r²SCAN+rVV10 gives rhombohedral Sc2B2C (space group R-3m) a formation energy of -0.70 eV/atom.
r2SCAN gives hexagonal Y2IrPtP2 (space group P-6m2) (no spin) a formation energy of -1.41 eV/atom.
r²SCAN+rVV10 predicts that orthorhombic gallium monoxide (space group Pnnm) has a formation energy of -1.75 eV/atom.
r²SCAN+rVV10 predicts that orthorhombic ordered CsBr1.5Cl1.5 (space group Pmc2_1) has a formation energy of -1.26 eV/atom.
r²SCAN+rVV10 gives alpha-mercurous molybdate (space group C2/c) a formation energy of -1.40 eV/atom.
PBE gives CaTiB4 (space group P6/mmm) a formation energy of -0.60 eV/atom.
r2SCAN gives rhombohedral Ca3Hg4Te (space group R-3m) a formation energy of -0.83 eV/atom.
r2SCAN gives tetragonal CsTa2HO5 (space group I4_1md) a formation energy of -2.59 eV/atom.